{"compound": "HfTi₃Si₄", "space_group": "P2₁/m, #11", "method": "r²SCAN+rVV10", "remark": "doubtful: it includes the strain energy of another functional's geometry", "heat of formation [eV/atom]": -0.82}
{"compound": "Ni₃Au₃Sn₂", "space_group": "P-6m2, #187", "method": "r²SCAN+rVV10", "remark": "doubtful: it includes the strain energy of another functional's geometry", "heat of formation [eV/atom]": 0.04}
{"compound": "TiVGa₅", "space_group": "Pmc2₁, #26", "method": "PET-OMAD-S (machine-learned potential)", "heat of formation [eV/atom]": -0.33}
{"compound": "TaVS₅", "space_group": "Amm2, #38", "method": "vdW-DF-cx", "heat of formation [eV/atom]": -0.69}